Simulation summary

* (001) Br2LiRb surface (Immm), t_film = 7.7 Å: r2SCAN+rVV10 calculated band gap 4.52 eV
* Cl2O2Pb2Sr (C2/m), sheet, 3 monolayers: HISS calculated band gap 3.96 eV
* NaBi3O4Br2 (Amm2): HISS calculated band gap 3.64 eV
* Ti2PdS6 (P-1), sheet, 3 layers: rev-vdW-DF2 calculated band gap 0.22 eV
* NbNi9Ti2Zr3 (Cm): GGA-PBEsol calculated band gap 0.00 eV
* Ca2MnN3 (P-1): HSE (remark: doubtful) calculated band gap 0.88 eV
* CoGePd2Sb7 (P1): r²SCAN calculated band gap 0.00 eV
* (110) AgAuScY surface (F-43m), t_film = 7.4 Å: HSE calculated band gap 0.00 eV